We ran r2SCAN meta-GGA on NbON in P1 and found that its nearest neighbours (Nb–N) is 1.91 Å and its nearest neighbours (Nb–O) is 1.94 Å. We ran r2SCAN meta-GGA on TmPtP in P-6m2 and found that its states at Fermi level with spin-orbit coupling is 0.35 per eV per atom.